First-principles data

| Compound | Symmetry | Method | Result |
|---|---|---|---|
| ZrInCuTe3 | Pnma | r2SCAN+rVV10 | occupied Zr 4d band centre relative to EF -3.08 eV; n(Te 5s) per atom summed over filled states 1.7; occupied Te 5s band centre relative to EF -11.72 eV; n(Te 5p) per atom summed over filled states 4.5; occupied Te 5p band centre relative to EF -3.28 eV |
| ScBaLiSe3 | Cmcm | r2SCAN + spin-orbit coupling | SOC-induced valence-band spin splitting 0.00 meV; valence-band linear Rashba/Dresselhaus spin-splitting coefficient 0.00 eV Å; spin-splitting energy ΔE (CB) 0.00 meV; conduction-band spin-splitting coefficient α 0.00 eV Å |
| Nd2Cu2Cd | P4/mbm | DFT-r2SCAN | Drude plasma energy ħΩ_p 3.78 eV; √⟨v_F²⟩ 3.85 ×10⁵ m/s; ρλ 13.9 ×10⁻¹⁶ Ω m²; lowest plasma frequency ωp 3.73 eV; maximum Drude plasma frequency 3.87 eV; ρ × λ (best axis) 13.6 ×10⁻¹⁶ Ω m² |
| SnMn2Sr2O8 | C2/m | r2SCAN+U | C46 5.6 GPa |